Calculated properties

| Crystal | Symmetry | Theory | Electron mass (at 2° from [10−1]) [m_e] | Electron mass (at 10° from [101]) [m_e] | Electron mass (along b) [m_e] |
|---|---|---|---|---|---|
| AsP3 | Pm | r²SCAN+rVV10 | 0.074 | 0.17 | 1.2 |